Calculated properties

We ran r2SCAN+rVV10 on (Be, Si) co-doped layered hexagonal GaN with 4.17% Be and 4.17% Si on the cation sites, layers held flat (cell and ions relaxed to zero stress, single Ga₄₄Be₂Si₂N₄₈ SQS cell) and found that its mean Bader charge of Ga is 1.71 e, its mean Bader charge of Be is 1.74 e, its mean Bader charge of Si is 3.12 e and its mean Bader charge of N is -1.76 e.